Computed values

| Crystal | System | Method | Remark | Count of tail torsion angles in the gauche state [per cell] | Average number of bonds between adsorbate and surface, N<sub>b</sub> [per molecule] | Average adsorbate–substrate bond length d(N–Ge) [Å] |
|---|---|---|---|---|---|---|
| bare rutile GeO2(110) | ordered monolayer of the amine C8H19N (R-NH2 → RNH2*, R = octyl), 4.2 molecules per nm², 3 per cell | rev-vdW-DF2 | sensitive to the slab's thickness; not every molecule is bonded to the surface | 0 | 0.67 | 2.08 |